Calculated properties

crystal; system; method; remark; result
α-cristobalite SiO2(101) with 4.9 single Si-OH groups per nm²; reaction O-H* + Mo(NtBu)2(NMe2)2 → O-Mo(NtBu)(NHtBu)(NMe2)2* (addition across a double bond), cell cross-section 1.63 nm² parallel to the surface; RPBE//r2SCAN+rVV10; not checked against measurements; "binding energy before reaction (negative if bound) 0.39 eV; overall reaction energy, from the separated reactants to the product 0.62 eV; reaction energy ΔE, separated reactants → product, at the most favorable site found 0.70 eV"
dimer-reconstructed Si(100)-(2×1) surface with each dimer atom capped by one Br; etch step (*Si)2(*SiBr)SiBr + Br(g) → (*Si)(*SiBr)SiBr2 + *Si• (Br• breaking the Si-Si back bond), simulation cell with a 1.18 nm² cross-section parallel to the surface; HSE06-D3(BJ)//r2SCAN+rVV10 with a ωB97M-V cluster correction; "not checked against measurements; without the halogen atom's spin-orbit coupling"; initial-state adsorption energy E_ads (negative values indicate binding) -0.25 eV
Si0.5Ge0.5(100)-(2×1) with one H per dimer atom; "etch step (*Ge)GeF3 + HF(g) → *GeH + GeF4(g) (HF breaking the last Ge-Ge back bond; once the site has reacted with 2 HF), simulation cell with a 1.22 nm² cross-section parallel to the surface"; HSE06-D3(BJ)//r2SCAN+rVV10; "not checked against measurements; one random arrangement of the alloy"; "initial-state adsorption energy E_ads (negative values indicate binding) -0.36 eV; energy of the separated products relative to the separated reactants 0.52 eV; reaction energy from the separated reactants to the adsorbed products, before desorption 0.18 eV; desorption energy of the gaseous reaction product 0.34 eV"